Within optPBE-vdW, the (11-20) surface of MgZn2SSe2 in P3m1 (8.0 Å film) is found to have an electron affinity (EA) of 3.88 eV. Within HSE12, an atomically thin sheet of Hf2 S1 Se3 is found to have an electron affinity (EA) of 4.73 eV. Within r²SCAN, a (0 0 1) slab of Ba1 Cd1 O2 in Pnma (17.9 Å film) is found to have an electron affinity (EA) of 3.72 eV. A (11-20) slab of I6 Mn1 Sb1 Tl1 in P312 (7.5 Å film) was studied in HISS, where its electron affinity (EA) equals 3.63 eV. Within rev-vdW-DF2, a (11-20) slab of Au2 Ca2 P1 Sb1 in P3m1 (8.9 Å film) is found to have an electron affinity (EA) of 3.46 eV. Within HISS, an atomically thin sheet of As2 F12 Mn1 is found to have an electron affinity (EA) of 4.96 eV. Within HSE, an atomically thin sheet of chromium selenide bromide (CrSeBr) in P3m1 (1 layer) (remark: doubtful) is found to have an electron affinity (EA) of 3.91 eV. Within HSE, the (100) surface of MgZn2S2Se in Imm2 (5.8 Å film) is found to have an electron affinity (EA) of 3.11 eV.